Calculated properties

| formula | system | method | remark | Bader charge of O with the core hole (hole charge included) [e] |
|---|---|---|---|---|
| clean hexagonal La2O3(0001) | surface O atom (bonded to 3 La, and to Hf of the adsorbate; 0.5 Å above the adsorbate-free surface's top heavy atom) beside intact adsorbed HfCp(NMe2)3, coverage 0.83 per nm² | r²SCAN on r²SCAN+rVV10 geometries | a little less sure, as it converged slowly | -0.83 |